formula	case	functional	remark	thermodynamically stable charge state for all Fermi levels in the Si0.5Ge0.5 gap [e]
a regular Si-Si bond with added 2 F near the interface of SiO2 on Si0.5Ge0.5(001) strained to Si	1.6 Å into the Si0.5Ge0.5 from interface 1	r²SCAN	one site in one model; shallow levels aren't counted; its depth differs with its charge	0.00